First-principles data

Calculations on Zr$_{2}$InAl (space group P4/mmm, #123) with PBEsol yield a wavenumber of the lowest-lying optical phonon at the Brillouin zone centre (negative if imaginary) of 101.7 1/cm.
Calculations on Ta5Nb4Ru (space group P4/mmm) with PET-MAD-S 1.6 (machine-learned potential) yield a wavenumber of the lowest-lying optical phonon at the Brillouin zone centre (negative if imaginary) of 37.74 1/cm.
Calculations on PtNi$_{2}$B (space group Cmcm, #63) with PBEsol yield a wavenumber of the lowest-lying optical phonon at the Brillouin zone centre (negative if imaginary) of 83.23 1/cm.
Calculations on Ag5Te2Se (space group C2/c) with PET-MAD-S 1.6 (machine-learned potential) yield a wavenumber of the lowest-lying optical phonon at the Brillouin zone centre (negative if imaginary) of 20.89 1/cm.